{"formula": "zinc oxide (ZnO)", "case": "interstitial C atom, charge state +1, 1 unpaired electron, free-carrier scattering neglected, defect concentration 1 × 10²⁰ cm⁻³", "xc": "PBEsol (partly with r²SCAN force constants) + T-matrix and Boltzmann transport", "remark": "the same calculation in r2SCAN missed its lab check on dopants that give free carriers; the defect's scattering is probably a little low; leaves out scattering by the defect's spin or reorientation; from a small supercell, whose images affect the defect strongly; the longest shear waves are probably too slow; rough, as an atom is too loosely held to be harmonic", "mean defect scattering rate of 0.5 THz phonons [ns⁻¹]": 0.10, "mean defect scattering rate of 1 THz phonons [ns⁻¹]": 1.2}